Calculated properties

According to r2SCAN+SOC, the Zn3Se2Te(100) surface in I-4m2 (film thickness 6.1 Å) has an electron affinity of 3.55 eV.
According to PBEsol, Y2Fe3Al in P6_3/mmc has a bulk modulus of 110 GPa.
At the r2SCAN level, ZrNbCN in Pmm2 shows a lattice constant a of 3.211 Å, a lattice constant b of 4.543 Å and a lattice constant c of 6.430 Å.
At the PBEsol level, Fe substituting for Mn in a sheet of Mn2CoO6 (16.7% Fe) (remark: not the ground state; doubtful: the cells may be in different spin or electronic states, so their differences needn't come from the stated change) shows a work function of 7.39 eV.